Relaxed structures from a DFT study of interstitial O at the perfect basal screw dislocation in AlN (P63mc)

They can include metastable forms and reference structures, such as a clean host or a free molecule. Learned potentials proposed many of the starting structures, and made any amorphous part.

The defect in the perfect supercell (Al288N288O, charge +3, net moment 1.8 μB), relaxed in r2SCAN:
577
Lattice="16.144 -14.9349 0 16.144 14.9349 0 0 0 12.4276" pbc="T T T"
N 14.359 -10.567 0.001
N 19.774 -10.502 0.014
Al 17.947 -9.974 0.019
N 17.937 -8.082 0.003
N 23.312 -8.069 0.003
Al 14.35 -7.467 -0.001
Al 19.732 -7.472 0.005
N 8.977 -5.585 -0.001
N 14.354 -5.575 -0.001
N 19.728 -5.577 0.002
N 25.106 -5.582 -0.001
Al 12.56 -4.987 0
Al 17.938 -4.979 0.003
Al 23.315 -4.986 0
N 7.179 -3.098 -0.001
N 12.559 -3.089 0.001
N 17.937 -3.083 0.001
N 23.315 -3.088 -0.001
Al 8.977 -2.509 0.001
Al 14.353 -2.497 0.001
Al 19.729 -2.494 0
N 8.97 -0.607 0.002
N 14.351 -0.597 0
Al 7.183 -0.022 0.004
Al 12.559 -0.013 0.001
Al 17.938 -0.006 0
N 7.177 1.883 0.006
N 12.557 1.889 0.001
Al 8.979 2.473 0.003
Al 14.351 2.478 0
N 8.966 4.372 0.003
Al 7.179 4.969 0.005
Al 12.553 4.959 0
N 12.549 6.861 -0.001
Al 14.341 7.44 -0.001
Al 8.964 7.453 0.001
Al 17.941 9.937 0
Al 14.332 12.401 0
Al 3.846 2.595 0.057
N 18.168 -12.766 0.392
N 27.806 -0.612 1.545
Al 26.006 -0.019 1.548
N 26.012 1.882 1.548
Al 27.799 2.471 1.548
N 17.041 4.383 1.55
N 20.632 6.87 1.548
Al 17.04 7.452 1.55
N 17.04 9.37 1.544
N 15.228 11.819 1.549
N 15.262 -13.051 1.553
N 11.666 -10.565 1.55
N 17.028 -10.502 1.597
Al 15.224 -9.934 1.561
Al 20.653 -9.926 1.589
N 9.874 -8.074 1.552
N 15.243 -8.053 1.555
N 20.63 -8.047 1.567
Al 11.665 -7.48 1.553
Al 17.042 -7.471 1.558
Al 22.427 -7.466 1.558
N 6.287 -5.588 1.552
N 11.667 -5.582 1.553
N 17.043 -5.577 1.555
N 22.42 -5.572 1.554
Al 9.873 -4.996 1.553
Al 15.249 -4.984 1.555
Al 20.626 -4.982 1.555
Al 26 -4.997 1.553
N 4.496 -3.111 1.562
N 9.87 -3.095 1.554
N 15.248 -3.086 1.554
N 20.625 -3.085 1.553
N 26.003 -3.095 1.55
Al 6.295 -2.516 1.558
Al 11.664 -2.502 1.554
Al 17.041 -2.493 1.554
Al 22.418 -2.499 1.552
Al 27.792 -2.514 1.551
N 0.881 -0.659 1.559
N 6.281 -0.614 1.556
N 11.661 -0.602 1.554
N 17.041 -0.594 1.553
N 22.421 -0.599 1.55
Al 4.497 -0.029 1.564
Al 9.87 -0.018 1.556
Al 15.248 -0.008 1.553
Al 20.627 -0.009 1.552
Al 31.39 -0.023 1.554
N 4.546 1.875 1.601
N 9.867 1.883 1.557
N 15.247 1.893 1.553
N 20.629 1.892 1.551
Al 6.338 2.475 1.588
Al 11.662 2.473 1.555
Al 17.041 2.48 1.552
Al 22.422 2.476 1.55
N 6.285 4.374 1.564
N 11.656 4.374 1.554
N 22.425 4.378 1.55
Al 9.865 4.962 1.556
Al 15.247 4.964 1.552
Al 20.631 4.965 1.55
Al 26.013 4.962 1.55
N 9.859 6.862 1.555
N 15.247 6.87 1.551
Al 11.652 7.446 1.553
Al 22.431 7.445 1.551
N 11.651 9.349 1.552
Al 15.229 9.916 1.553
Al 20.642 9.921 1.562
Al 17.008 12.367 1.598
Al 16.959 -12.34 1.794
Al 14.323 -12.461 3.117
N 14.351 -10.565 3.108
N 19.731 -10.558 3.115
Al 12.552 -9.968 3.107
Al 17.952 -9.925 3.145
N 12.561 -8.072 3.107
N 23.315 -8.069 3.112
N 17.942 -8.047 3.12
Al 8.976 -7.486 3.105
Al 14.349 -7.467 3.113
Al 19.735 -7.455 3.12
N 8.977 -5.585 3.107
N 14.354 -5.573 3.11
N 19.731 -5.566 3.112
N 25.106 -5.582 3.106
Al 7.185 -5.002 3.107
Al 12.56 -4.988 3.108
Al 17.936 -4.98 3.11
Al 23.314 -4.988 3.109
N 7.183 -3.099 3.11
N 12.559 -3.089 3.108
N 17.936 -3.083 3.108
N 23.314 -3.089 3.106
N 28.692 -3.1 3.103
Al 3.594 -2.52 3.111
Al 8.978 -2.51 3.109
Al 14.353 -2.497 3.108
Al 19.729 -2.496 3.107
Al 25.106 -2.506 3.104
N 3.584 -0.612 3.104
N 8.973 -0.609 3.11
N 14.352 -0.598 3.107
N 19.731 -0.596 3.105
N 25.112 -0.605 3.101
N 30.492 -0.611 3.094
Al 1.797 -0.032 3.112
Al 7.185 -0.026 3.115
Al 12.559 -0.014 3.108
Al 17.937 -0.008 3.106
Al 23.316 -0.014 3.103
Al 28.691 -0.025 3.102
N 7.198 1.875 3.131
N 12.557 1.888 3.109
N 17.938 1.893 3.105
N 23.32 1.888 3.103
N 28.695 1.876 3.101
Al 3.605 2.479 3.136
Al 8.987 2.472 3.119
Al 14.351 2.476 3.106
Al 19.731 2.478 3.104
Al 25.111 2.472 3.102
N 8.97 4.372 3.112
N 14.348 4.378 3.104
N 19.733 4.381 3.103
N 25.118 4.373 3.103
Al 7.183 4.969 3.12
Al 12.554 4.959 3.107
Al 17.938 4.964 3.103
Al 23.323 4.96 3.104
N 12.55 6.861 3.106
N 17.938 6.869 3.101
N 23.326 6.862 3.105
Al 14.343 7.441 3.107
Al 19.736 7.442 3.106
Al 8.965 7.453 3.109
N 14.341 9.343 3.105
N 19.736 9.345 3.107
Al 12.546 9.931 3.105
Al 17.944 9.918 3.113
N 17.944 11.821 3.111
Al 14.334 12.417 3.106
N 17.946 -13.063 3.172
N 15.246 -13.057 4.655
Al 17.036 -12.46 4.705
N 11.662 -10.565 4.658
N 17.042 -10.563 4.674
Al 15.245 -9.963 4.664
Al 20.633 -9.967 4.675
N 9.872 -8.073 4.659
N 15.25 -8.069 4.662
N 20.625 -8.07 4.668
Al 11.663 -7.48 4.661
Al 17.038 -7.462 4.671
Al 22.42 -7.477 4.666
N 6.284 -5.586 4.659
N 11.666 -5.582 4.661
N 17.041 -5.571 4.666
N 22.417 -5.579 4.661
Al 9.873 -4.996 4.661
Al 15.248 -4.981 4.664
Al 20.626 -4.98 4.665
Al 26.001 -4.998 4.659
N 4.489 -3.1 4.659
N 9.871 -3.095 4.662
N 15.248 -3.084 4.662
N 20.625 -3.083 4.662
N 26.002 -3.096 4.657
Al 6.286 -2.514 4.662
Al 11.665 -2.503 4.662
Al 17.041 -2.494 4.662
Al 22.417 -2.499 4.66
Al 27.791 -2.514 4.655
N 0.89 -0.622 4.651
N 6.278 -0.612 4.664
N 11.662 -0.603 4.662
N 17.042 -0.595 4.66
N 22.421 -0.599 4.657
N 27.798 -0.612 4.651
Al 4.49 -0.025 4.666
Al 9.871 -0.019 4.665
Al 15.248 -0.01 4.661
Al 20.626 -0.01 4.658
Al 26.002 -0.019 4.655
Al 31.384 -0.028 4.651
N 4.492 1.876 4.678
N 9.872 1.882 4.67
N 15.247 1.891 4.66
N 20.628 1.891 4.657
N 26.007 1.882 4.656
Al 6.289 2.47 4.674
Al 11.664 2.472 4.664
Al 17.041 2.477 4.659
Al 22.421 2.474 4.657
Al 27.793 2.471 4.655
N 6.277 4.37 4.667
N 11.658 4.373 4.662
N 17.041 4.379 4.657
N 22.426 4.375 4.657
Al 9.866 4.961 4.665
Al 15.246 4.958 4.659
Al 20.632 4.96 4.658
Al 26.011 4.962 4.658
N 9.859 6.861 4.662
N 15.244 6.86 4.658
N 20.634 6.862 4.658
Al 11.653 7.446 4.659
Al 17.038 7.44 4.657
Al 22.429 7.446 4.658
N 11.65 9.347 4.657
N 17.036 9.343 4.655
Al 15.24 9.925 4.655
Al 20.637 9.93 4.659
N 15.243 11.831 4.651
Al 17.035 12.409 4.658
N 17.944 -13.073 6.217
Al 14.333 -12.462 6.2
N 14.351 -10.566 6.214
N 19.728 -10.569 6.224
Al 12.555 -9.97 6.212
Al 17.941 -9.961 6.225
N 12.561 -8.073 6.214
N 17.936 -8.069 6.222
N 23.312 -8.073 6.218
Al 8.975 -7.486 6.213
Al 14.351 -7.476 6.216
Al 19.73 -7.472 6.22
N 8.976 -5.585 6.214
N 14.354 -5.579 6.216
N 19.729 -5.576 6.217
N 25.104 -5.585 6.212
Al 7.184 -5.001 6.212
Al 12.561 -4.99 6.215
Al 17.937 -4.98 6.218
Al 23.312 -4.991 6.215
N 7.18 -3.099 6.214
N 12.56 -3.091 6.215
N 17.937 -3.083 6.216
N 23.312 -3.091 6.213
N 28.692 -3.103 6.207
Al 3.592 -2.521 6.209
Al 8.976 -2.509 6.215
Al 14.353 -2.497 6.216
Al 19.729 -2.494 6.215
Al 25.103 -2.507 6.21
N 3.583 -0.616 6.219
N 8.969 -0.608 6.217
N 14.352 -0.598 6.215
N 19.731 -0.595 6.213
N 25.108 -0.606 6.207
N 30.485 -0.618 6.199
Al 1.793 -0.037 6.197
Al 7.179 -0.023 6.218
Al 12.559 -0.014 6.216
Al 17.937 -0.007 6.214
Al 23.314 -0.014 6.21
Al 28.688 -0.025 6.202
N 7.176 1.878 6.225
N 12.558 1.887 6.217
N 17.938 1.893 6.213
N 23.317 1.887 6.21
N 28.694 1.877 6.206
Al 3.595 2.468 6.225
Al 8.972 2.47 6.219
Al 14.352 2.474 6.214
Al 19.732 2.476 6.212
Al 25.107 2.472 6.208
N 8.965 4.371 6.217
N 14.348 4.375 6.213
N 19.734 4.377 6.211
N 25.117 4.373 6.211
Al 7.175 4.963 6.22
Al 12.555 4.959 6.214
Al 17.94 4.959 6.211
Al 23.322 4.961 6.211
N 12.55 6.86 6.212
N 17.94 6.861 6.209
N 23.326 6.862 6.212
Al 14.344 7.441 6.209
Al 19.736 7.443 6.21
Al 8.963 7.45 6.215
N 14.341 9.344 6.206
N 19.734 9.347 6.21
Al 12.546 9.929 6.208
Al 17.94 9.921 6.203
N 17.94 11.827 6.202
Al 14.337 12.412 6.2
Al 17.025 -12.462 7.717
Al 31.373 -0.031 7.741
Al 17.029 12.395 7.737
N 15.238 -13.064 7.753
N 11.663 -10.565 7.765
N 17.04 -10.572 7.777
Al 15.243 -9.966 7.765
Al 20.629 -9.969 7.772
N 9.873 -8.073 7.766
N 15.25 -8.073 7.77
N 20.622 -8.073 7.773
Al 11.664 -7.481 7.767
Al 17.039 -7.471 7.772
Al 22.418 -7.479 7.771
N 6.285 -5.586 7.765
N 11.666 -5.582 7.768
N 17.042 -5.577 7.772
N 22.416 -5.58 7.768
Al 9.873 -4.996 7.767
Al 15.249 -4.984 7.769
Al 20.625 -4.983 7.769
Al 25.999 -4.999 7.764
N 4.489 -3.101 7.763
N 9.871 -3.095 7.768
N 15.249 -3.087 7.769
N 20.625 -3.085 7.768
N 25.999 -3.098 7.763
Al 6.287 -2.516 7.765
Al 11.665 -2.504 7.768
Al 17.041 -2.493 7.769
Al 22.417 -2.499 7.766
Al 27.788 -2.517 7.756
N 0.88 -0.635 7.755
N 6.274 -0.613 7.773
N 11.661 -0.603 7.769
N 17.041 -0.595 7.768
N 22.421 -0.599 7.765
N 27.796 -0.616 7.754
Al 4.49 -0.027 7.767
Al 9.87 -0.019 7.769
Al 15.249 -0.009 7.768
Al 20.627 -0.009 7.767
Al 25.999 -0.02 7.76
N 4.482 1.872 7.785
N 9.867 1.882 7.771
N 15.248 1.892 7.769
N 20.629 1.892 7.767
N 26.001 1.88 7.76
Al 6.282 2.47 7.772
Al 11.662 2.472 7.769
Al 17.042 2.478 7.767
Al 22.422 2.474 7.765
Al 27.784 2.471 7.752
N 6.273 4.369 7.774
N 11.656 4.373 7.768
N 17.042 4.381 7.766
N 22.426 4.375 7.765
Al 9.864 4.96 7.769
Al 15.246 4.959 7.765
Al 20.632 4.96 7.764
Al 26.011 4.962 7.764
N 9.858 6.86 7.768
N 15.243 6.861 7.763
N 20.634 6.862 7.763
Al 11.652 7.444 7.764
Al 17.038 7.438 7.758
Al 22.429 7.446 7.765
N 11.649 9.346 7.761
N 17.035 9.342 7.754
Al 15.238 9.918 7.755
Al 20.639 9.928 7.758
N 15.24 11.824 7.755
Al 1.813 -0.042 9.237
N 17.926 -13.095 9.258
Al 14.293 -12.462 9.273
N 14.354 -10.572 9.322
N 19.726 -10.568 9.333
Al 12.552 -9.968 9.318
Al 17.945 -9.957 9.32
N 12.563 -8.073 9.321
N 17.935 -8.073 9.329
N 23.313 -8.072 9.324
Al 8.976 -7.486 9.319
Al 14.353 -7.474 9.321
Al 19.73 -7.465 9.321
N 8.977 -5.585 9.32
N 14.355 -5.58 9.323
N 19.727 -5.574 9.322
N 25.105 -5.583 9.319
Al 7.185 -5.002 9.318
Al 12.561 -4.989 9.321
Al 17.936 -4.979 9.323
Al 23.313 -4.989 9.32
N 7.182 -3.098 9.318
N 12.56 -3.09 9.322
N 17.936 -3.084 9.322
N 23.314 -3.09 9.319
N 28.684 -3.105 9.311
Al 3.601 -2.534 9.312
Al 8.978 -2.509 9.32
Al 14.353 -2.497 9.322
Al 19.729 -2.495 9.322
Al 25.105 -2.507 9.317
N 3.569 -0.621 9.339
N 8.97 -0.608 9.323
N 14.352 -0.597 9.322
N 19.731 -0.596 9.32
N 25.112 -0.605 9.317
N 30.487 -0.632 9.297
Al 7.182 -0.024 9.321
Al 12.559 -0.013 9.322
Al 17.938 -0.006 9.321
Al 23.316 -0.014 9.319
Al 28.675 -0.03 9.303
N 7.178 1.876 9.322
N 12.557 1.888 9.322
N 17.938 1.895 9.321
N 23.32 1.887 9.319
N 28.675 1.869 9.305
Al 3.59 2.476 9.326
Al 8.976 2.471 9.322
Al 14.351 2.477 9.322
Al 19.732 2.48 9.32
Al 25.111 2.471 9.318
N 8.966 4.371 9.323
N 14.348 4.38 9.321
N 19.733 4.383 9.319
N 25.118 4.372 9.319
Al 7.178 4.966 9.321
Al 12.553 4.959 9.321
Al 17.938 4.966 9.319
Al 23.323 4.96 9.318
N 12.549 6.861 9.319
N 17.937 6.875 9.319
N 23.326 6.861 9.318
Al 14.341 7.439 9.313
Al 19.739 7.44 9.315
Al 8.964 7.451 9.321
N 14.337 9.343 9.309
N 19.739 9.344 9.313
Al 12.539 9.926 9.313
Al 17.949 9.902 9.291
N 17.945 11.817 9.287
Al 14.322 12.397 9.293
Al 16.898 -12.438 10.637
N 15.188 -13.093 10.825
O 0.839 -0.772 10.775
Al 31.303 -0.041 10.844
Al 17.001 12.24 10.806
N 11.666 -10.568 10.872
N 17.044 -10.605 10.885
Al 15.236 -9.958 10.877
Al 20.646 -9.934 10.863
N 9.874 -8.075 10.873
N 15.254 -8.073 10.876
N 20.628 -8.053 10.873
Al 11.664 -7.48 10.873
Al 17.043 -7.467 10.881
Al 22.424 -7.469 10.876
N 6.288 -5.589 10.873
N 11.666 -5.582 10.874
N 17.042 -5.576 10.878
N 22.419 -5.574 10.875
Al 9.873 -4.995 10.874
Al 15.249 -4.981 10.875
Al 20.625 -4.984 10.876
Al 26 -4.997 10.872
N 4.498 -3.114 10.859
N 9.87 -3.094 10.875
N 15.249 -3.085 10.875
N 20.625 -3.086 10.875
N 26.002 -3.096 10.871
Al 6.295 -2.514 10.869
Al 11.665 -2.502 10.875
Al 17.041 -2.492 10.875
Al 22.417 -2.499 10.873
Al 27.791 -2.516 10.868
N 6.274 -0.608 10.876
N 11.661 -0.602 10.875
N 17.041 -0.594 10.874
N 22.421 -0.599 10.872
N 27.807 -0.612 10.868
Al 4.492 -0.022 10.881
Al 9.87 -0.018 10.876
Al 15.248 -0.008 10.875
Al 20.627 -0.008 10.873
Al 26.005 -0.019 10.87
N 4.482 1.884 10.894
N 9.866 1.883 10.876
N 15.248 1.893 10.874
N 20.629 1.893 10.873
N 26.011 1.88 10.872
Al 6.308 2.474 10.867
Al 11.661 2.473 10.875
Al 17.041 2.481 10.874
Al 22.422 2.476 10.872
Al 27.797 2.468 10.87
N 6.278 4.371 10.878
N 11.655 4.374 10.874
N 17.041 4.384 10.873
N 22.425 4.378 10.872
Al 9.864 4.961 10.876
Al 15.247 4.966 10.873
Al 20.631 4.965 10.873
Al 26.013 4.961 10.872
N 9.858 6.862 10.875
N 15.247 6.875 10.871
N 20.633 6.87 10.874
Al 11.652 7.445 10.873
Al 22.432 7.444 10.872
Al 17.04 7.456 10.871
N 11.65 9.348 10.87
N 17.038 9.387 10.869
Al 15.215 9.903 10.866
Al 20.643 9.918 10.862
N 15.214 11.818 10.859
N 1.525 1.356 11.97
Al 14.344 -12.458 12.425
Al 12.555 -9.97 12.425
N 12.563 -8.074 12.426
Al 8.977 -7.486 12.426
Al 7.185 -5.002 12.426
N 28.691 -3.1 12.422
Al 3.65 -2.565 12.425
Al 25.106 -2.505 12.425
N 3.603 -0.656 12.423
N 19.731 -0.595 12.426
N 25.113 -0.605 12.423
N 30.515 -0.621 12.416
Al 1.778 -0.478 12.397
Al 23.317 -0.014 12.425
Al 28.691 -0.025 12.423
N 17.938 1.895 12.426
N 23.32 1.888 12.425
N 28.71 1.874 12.424
Al 19.731 2.48 12.426
Al 25.111 2.472 12.424
N 14.349 4.382 12.426
N 19.732 4.383 12.425
N 25.119 4.372 12.425
Al 17.938 4.968 12.425
Al 23.324 4.96 12.425
N 17.938 6.879 12.423
N 23.327 6.861 12.426
Al 19.734 7.453 12.425
N 14.337 9.344 12.425
N 19.729 9.372 12.425
Al 12.54 9.929 12.425
N 17.928 11.927 12.406
